Computed values

| Formula | Symmetry | Case | Theory | Remark | Result |
|---|---|---|---|---|---|
| α-Al2O3 | R-3c | Li on Al's site, with the pure elements as reservoirs | r2SCAN with HSE06 band edges | not checked against measurements | formation energy ΔE_f with the Fermi level at the center of the bandgap 2.90 eV; preferred defect charge q with the electron chemical potential at mid-gap -2 e |
| gaseous WCl5 | - | - | PBE0-D3(BJ) | spin-orbit coupling is treated only roughly | dipole moment 0.67 D; highest occupied molecular orbital (HOMO) energy -6.97 eV; calculated energy difference between the LUMO and the HOMO 2.32 eV; zero point energy 17.0 kJ mol⁻¹; standard absolute molar entropy, 298 K 407 J/(mol K); harmonic wavenumber of the strongest infrared band 369 cm^-1 |
| low-density amorphous InGaZnO₄ (5.24 g/cm³) | - | In atom (bonded to 5 O; 3.31 Å from the defect) at an O vacancy holding one H (charge +1; as H on metal; the missing O was bonded to 2 Ga and 1 Zn; nearest metals Ga at 1.9 Å, Zn at 2.7 Å, Ga at 3.1 Å, Zn at 3.2 Å and Ga at 3.3 Å) | HSE06 on r2SCAN geometries | such values missed their lab check, which had only other elements; a learned potential made the glass | C_Q(¹¹⁵In) 360 MHz |
| a Si dangling bond (backed by two Ge and one Si) with Sb in place of the Si near the interface of HfO2/SiO2 on Si0.75Ge0.25(001) strained to Si | - | 0.6 Å into the Si0.75Ge0.25 from interface 4, the lower (001) face of Si0.75Ge0.25 against SiO2 | HSE06 | one site in one model; not checked against measurements | passivation reaction energy (negative if exothermic) exchanging atoms with rhombohedral Sb and Si (Fermi level at mid-gap of Si0.75Ge0.25) -1.05 eV |
| 2H-MoS2 | P63/mmc | N on S's site next to interstitial H, 2H polytype, at the measured lattice, charge 0, C3v symmetry, local vibrational mode: the 3rd highest of 5 | PBEsol | - | harmonic frequency ω 598 cm^-1 |
| SiO₂ (amorphous) | - | reaction Si-O + NH3 → Si-NH2 + H-O of one molecule with one Si-O bond, a single typical 1.63 Å bond between the attacked Si (bound to 4 O) and the leaving O (bound to 2 Si, bond angle 125°) | r2SCAN+rVV10 | barely checked against measurements; a learned potential made the glass; probably about 0.2 eV too low, to judge by coupled cluster on molecules | energy of the transition state with respect to the separated reactants (free molecule and glass) 1.77 eV; activation energy relative to the molecule's lowest-energy state next to the bond 2.09 eV |
| a-Ga₂O₃:O_i | - | charge -2, as an oxide ion, with O bonded to Ga at 1.81 Å, Ga at 1.91 Å, Ga at 2.06 Å, Ga at 2.32 Å | r2SCAN | a learned potential made the glass | highest harmonic LVM wavenumber of the defect in a rigid host 728 cm^-1; Bader charge on that O atom -1.33 e |
| amorphous In-Ga-Zn oxide (In:Ga:Zn = 1:3:2) | - | O atom (neighbours Ga at 1.89 Å (which has 4 O), Ga at 2.08 Å (5 O), Zn at 2.09 Å (4 O), Zn at 2.12 Å (5 O)), defect-free, quenched sample 3, 1 eV broadening, energy scale calibrated to ZnO's measured peak | r2SCAN with half a core hole | such values missed their lab check; a learned potential made the glass | leading-edge position of the O K-edge XAS at σ_abs = 0.25 Mb 532.36 eV; spectral centroid E_c of the oxygen K-edge absorption in the range 528 to 548 eV 538.81 eV; E_peak (O K-edge XAS, peak 1 of 2) 536.6 eV; O K-edge XAS peak position (peak 2 of 2) 541.7 eV |